DFT results

Task: estimate the PBE result for Pb5S3Se2 (Imm2).
Answer: average volume per atom 28.3 Å³/atom

Task: estimate the PBEsol result for As$_2$Co$_2$Sr (I4/mmm, No. 139).
Answer: magnetization M 0.18 μ_B/atom

Task: estimate the SevenNet-0 (machine-learned potential) result for the MgO$_2$Zn (110) surface (P4/mmm, No. 123) (6.3 Å thin film).
Answer: surface energy 0.74 J/m²

Q: What does PET-OMAD-S+D3(BJ) (machine-learned potential) give for InSe (R3m, No. 160)?
A: The average volume per atom is 27.3 Å³/atom.

Task: estimate the PET-OMat-S (machine-learned potential) result for B$_4$CrFe$_8$MnSi$_2$ (I4/m, No. 87).
Answer: bulk modulus K 192 GPa

Q: What does LDA give for AsB$_{12}$P (R3m, No. 160)?
A: The frequency of the highest optical mode at Γ in the computed cell is 1049 cm⁻¹.

Task: estimate the PBE result for FeNiO$_2$ (P4/mmm, No. 123).
Answer: magnetization M 1.50 μ_B/atom

Q: What does PBE give for the Nb$_3$O$_8$Ta (010) surface (Cmmm, No. 65) (7.0 Å thin film)?
A: The surface energy is 0.86 J/m².

Q: What does HSE06@PBE give for the AgGaSeTe (010) surface (Cc, No. 9) (8.6 Å thin film)?
A: The calculated energy band gap is 2.08 eV.

Task: estimate the PET-OMAD-S (machine-learned potential) result for the (311) surface of SrB6 (Pm-3m) (3.8 Å film).
Answer: surface energy 2.13 J/m²

Q: What does PBE give for N incorporated on the O sublattice ($\mathrm{N_{O}}$) (next to 6 Mg) in Mg$_5$O$_6$Zn (C2/m, No. 12) (1 out of 12) (remark: doubtful)?
A: The total spin moment m$_s$ of the cell is 0.999 μ_B and the largest single-site spin moment (m$_{max}$) is 0.472 μ_B.

Task: estimate the PBE+D3(BJ) result for GeSSe (P$\bar{3}$m1, No. 164).
Answer: mean density of states in a window of roughly ±0.4 eV centred on E$_F$ 0.213 states/eV per atom

Task: estimate the PBE result for HgSSeZn (R3m, No. 160) (remark: doubtful).
Answer: elastic tensor component C$_{44}$ 17.43 GPa, Poisson's ratio ν$_H$ in the Hill approximation 0.351, speed of sound (longitudinal, polycrystalline) 3.431 km/s, polycrystalline shear wave velocity 1.644 km/s and Θ$_D$ (elastic) 187.8 K

Q: What does PBE give for Cl$_8$Li$_2$MnNa$_4$ (I4/mmm, No. 139)?
A: The average volume per atom is 22.6 Å³/atom.

Q: What does PBEsol give for AlAs$_2$Ga$_5$P$_4$ (P3m1, No. 156)?
A: The bulk modulus K is 80 GPa.

Q: What does PBE give for the bcc Mo (111) surface (7.3 Å thin film)?
A: The average nearest-neighbor distance is 2.595 Å, the distance between the top and bottom atomic planes of the slab is 5.941 Å and the shortest interatomic distance d$_{min}$ is 2.501 Å.

Q: What does r2SCAN+rVV10 give for the Pb$_2$Se$_3$Sn (100) surface (Immm, No. 71) (8.5 Å thin film)?
A: The EA is 3.52 eV.

Task: estimate the SCAN result for the AlAs$_3$In$_4$P$_2$ (100) surface (C2, No. 5) (18.7 Å thin film).
Answer: ionization potential (IP) 4.64 eV

Task: estimate the HSE06@PBE result for the (010) surface of Cd3SeTe2 (Imm2) (20.6 Å film).
Answer: calculated energy band gap 1.49 eV

Task: estimate the r2SCAN result for the neutral Si vacancy ($\mathrm{V_{Si}}$) in Ge$_3$Pd$_3$PtSi (Pm, No. 6) (supercell size: 32 atoms).
Answer: mean density of states in a window of roughly ±0.4 eV centred on E$_F$ 0.265 states/eV per atom

Q: What does HSE06 give for the N$_2$ScY (100) surface (P4/nmm, No. 129) (10.1 Å thin film)?
A: The calculated energy band gap is 1.51 eV.

Q: What does PET-OMAD-S (machine-learned potential) give for P incorporated on the S sublattice ($\mathrm{P_{S}}$) (next to 3 Mo) in MoS$_4$Zr (P$\bar{6}$m2, No. 187) (1 out of 16) (remark: doubtful: it includes the strain energy of another functional's geometry)?
A: The ΔE$_{sub}$ is 1.42 eV.

Q: What does PBE+D3(BJ) give for the (010) surface of CuSn4 (Ccce) (12.1 Å film) (remark: doubtful: it includes the strain energy of another functional's geometry)?
A: The surface energy is 0.58 J/m².

Q: What does PET-OMAD-S+D3(BJ) (machine-learned potential) give for the As$_3$Ga$_5$Sb$_2$ (100) surface (C2, No. 5) (4.7 Å thin film)?
A: The surface energy is 1.10 J/m².

Task: estimate the PBE result for the neutral O vacancy ($\mathrm{V_{O}}$) (site 2 of 2) in Fe$_2$O$_6$RuSc (R3, No. 146) (supercell size: 40 atoms) (remark: doubtful).
Answer: total spin moment m$_s$ of the cell 3.964 μ_B and largest single-site spin moment (m$_{max}$) 3.391 μ_B

Task: estimate the PBE result for the AlInN$_2$ (11$\bar{2}$0) surface (P3m1, No. 156) (6.7 Å thin film).
Answer: EA 4.31 eV

Q: What does PBE give for the ReW$_2$ (001) surface (Fmmm, No. 69) (6.6 Å thin film)?
A: The E$_{vac}$ − E$_F$ is 5.00 eV.

Task: estimate the PBEsol result for the wurtzite GeSi (10$\bar{1}$0) surface (H-terminated 6.8 Å slab).
Answer: EA 3.56 eV

Q: What does HSE06 give for the (111) surface plane of cubic diamond (C) (H-terminated 12.3 Å slab)?
A: The EA is 0.84 eV.

Q: What does r2SCAN give for the BaPt$_2$Sb$_6$Sr (110) surface (Amm2, No. 38) (10.6 Å thin film)?
A: The calculated energy band gap is 0.00 eV.

Task: estimate the r2SCAN result for Al$_4$C$_6$HfNb (C2/m, No. 12) (remark: doubtful: it includes the strain energy of another functional's geometry).
Answer: energy of mixing ΔE$_{mix}$ (reference states: Hf$_5$NbC$_6$ and Al$_5$NbC$_6$, both in space group C2/m) 75.89 meV atom⁻¹

Q: What does PBE give for CoNi2Si6 (I4/mmm)?
A: The average volume per atom is 13.1 Å³/atom.